First-principles data

r2SCAN+rVV10 predicts that a surface Ru atom (bonded to 9 Ru, and to Cl and Hf of the adsorbate; level with the adsorbate-free surface's top heavy atom) beside intact adsorbed HfCp2Cl2 on pristine ruthenium (0001) substrate (surface coverage 0.99 nm⁻²) (remark: partly dissociated, with a bond stretched by over 18%) has a smallest bond length d(Ru–Ru) of 2.60 Å, a length of the longest ruthenium–ruthenium bond of 2.74 Å, a Ru(surface)-Cl(adsorbate) bond distance of 2.46 Å and a Ru(surface)-Hf(adsorbate) bond distance of 3.22 Å.